Calculated properties

Within DSH, FrAu2CuSe2 [C2/m] is found to have a calculated band-gap energy of 3.02 eV.

LaInF4 [C2/c] was studied in HSE03+SOC, where its calculated band-gap energy equals 3.77 eV.

Within DD-r2SCANH, Y2SSe2 [Immm] (+3% biaxial strain in the (100) plane, other dimensions held) is found to have a calculated band-gap energy of 2.40 eV.

Within ωB97X, ordered Rb0.5K0.5NaSe0.25S0.75 [I4mm] is found to have a calculated band-gap energy of 7.65 eV.

Re4S3Se5 [P3m1] was studied in SCAN+rVV10, where its calculated band-gap energy equals 0.00 eV.

Within optB88-vdW, FeIn [Cmmm] is found to have a calculated band-gap energy of 0.00 eV.

Within HISS, WRuNi2 [I4/mmm] is found to have a calculated band-gap energy of 0.00 eV.

ordered In0.2Al0.8As0.2Sb0.8 [R3m] was studied in HSE03, where its calculated band-gap energy equals 0.39 eV.